Simulation summary

| formula | space group | method | result |
|---|---|---|---|
| strontium tantalum fluoride SrTaF7 | P2_1/m | r2SCAN+SOC | magnitude of the valence-band spin splitting 0.00 meV; valence-band spin-splitting coefficient α 0.00 eV Å; energy separation of the spin-split conduction bands 0.00 meV; coefficient α of the linear-in-k spin splitting in the conduction band 0.00 eV Å |
| Cs2Sc7CCl18 | R-3 | r2SCAN+rVV10 | net magnetization 0.0 μ_B/atom |
| silver tin telluride Ag3SnTe2 | C2/m | r2SCAN+rVV10 | E_f 0.0 eV/atom |
| Hf-Zr-Ga compound Hf2ZrGa4 | I4/mmm | DFT (r2SCAN) | interband imaginary permittivity ε″ at 3 eV 18; interband imaginary permittivity ε″ at 5 eV 10 |
| CoAu2Sn4 | C2/m | DFT (r2SCAN) | density of states at the Fermi level with spin-orbit coupling 0.40 per eV per atom |
| C24H40O6 | P-1 | r2SCAN+rVV10 | electron occupation of the 2p subshell per carbon atom 2.9; carbon 2p band centre (filled states only, valence band top at zero) -4.33 eV; electron occupation of the 1s subshell per hydrogen atom 0.7; hydrogen 1s band centre (filled states only, valence band top at zero) -4.73 eV; electron occupation of the 2p subshell per oxygen atom 4.6; oxygen 2p band centre (filled states only, valence band top at zero) -3.84 eV |
| Ag9Zn2Sn | P4/mmm | DFT (r2SCAN) | bare Drude plasma energy 6.79 eV; unscreened plasma energy (minimum over polarisation directions) 5.46 eV; −ε′/ε″ (633 nm) 3.0; solar absorptance at zero transmittance 16 %; luminous transmittance of a 10 nm thick film 40 %; width of the hyperbolic frequency range 0.00 eV |
| YCu2S3 | C2/m | DFT (r2SCAN) | interband imaginary permittivity ε″ at 0.5 eV 23; interband imaginary permittivity ε″ at 0.75 eV 7.6; interband imaginary permittivity ε″ at 1 eV 2.8; interband imaginary permittivity ε″ at 1.25 eV 2.1; interband imaginary permittivity ε″ at 1.5 eV 2.2; interband imaginary permittivity ε″ at 2 eV 1.2 |